Simulation summary

Q: What does r2SCAN + spin-orbit coupling give for PtLa (space group Cmcm, no. 63) (r2SCAN-relaxed structure, a < c < b)?
A: The areal ballistic conductance for transport normal to the (111) plane is 0.677 ×10¹⁵ S/m².

Task: estimate the RPBE//rev-vdW-DF2 result for CH3CH(CH)NC(CH3)NCH(CH3)CH3 adsorbed on Co(0001) (remark: the same calculation in rev-vdW-DF2 missed its lab check).
Answer: formation energy relative to CH₄(g), NH₃(g) and H₂(g) 10.06 eV

Task: estimate the r2SCAN+rVV10 result for Si-doped antipolar orthorhombic Pbca Hf₀.₅Zr₀.₅O₂ with 6.25% of the cation sites occupied by Si (lattice-matched to the polar phase's (111) plane under -2% biaxial strain, own minimum-energy orientation, cation disorder from a single Hf₁₅Zr₁₅Si₂O₆₄ SQS).
Answer: mean net Bader charge of Si 3.28 e, mean net Bader charge of Hf 2.72 e, mean net Bader charge of Zr 2.69 e and mean net Bader charge of O -1.37 e

Q: What does r2SCAN give for K substituting for Al in alpha-alumina?
A: The shortest K–O separation, defect charge -1 is 2.12 Å, the off-centre displacement of the K atom at charge -1 is 0.54 Å, the shortest K–O separation, defect charge -2 is 2.15 Å and the off-centre displacement of the K atom at charge -2 is 0.48 Å.

Q: What does PBE0-D3(BJ)/SMD//B3LYP-D4 with no outer waters give for the aqueous conversion of [La(OH)3(H2O)4] (roughly pentagonal bipyramidal, singlet) to [La(OH)3(H2O)2] (trigonal bipyramidal, singlet) (balanced by liquid water) (remark: not checked against measurements)?
A: The ΔG⦵ at 25 °C is -22.2 kJ/mol.

Task: estimate the r2SCAN + T-matrix and Boltzmann transport result for Y substituting for Al in 2H-aluminum nitride (isotropic average, with 1e20 neutral defects per cm³) (remark: this method missed its lab check).
Answer: κ_ph at 300 K for a 20 nm phonon-boundary scattering length 29.0 W m-1 K-1, κ_ph at 300 K for a 100 nm phonon-boundary scattering length 58.8 W m-1 K-1 and κ_ph at 300 K for a 1000 nm phonon-boundary scattering length 89.0 W m-1 K-1

Task: estimate the ωB97X-D3(BJ) result for gaseous IrF3(NH2)⁺ (triplet, cation of: amidotrifluoroiridium) (remark: a ground state's spin is unsure).
Answer: zero point energy (ZPE) 0.898 eV, ω_min (harmonic) 84 cm^-1 and highest vibrational frequency in the harmonic approximation 3507 cm^-1

Task: estimate the DLPNO-CCSD(T)/CBS//B3LYP-D4 plus ωB97M-V/SMD solvation result for the aqueous Si(OSiH₃)(OH)F-OSiH₃ + HF + H₃O⁺ reaction (Si–O cleavage, SiO₂ cluster model) (explicit solvation by 3 extra waters, 1 molar etchant in preassociated form, associative channel) (remark: this method missed its lab check).
Answer: activation free energy at 25 °C (largest rise from the reactants or any earlier minimum) 62.4 kJ/mol and log10 of the Eyring rate constant per bond (s⁻¹) at 25 °C and 1 M preassociated etchant 1.9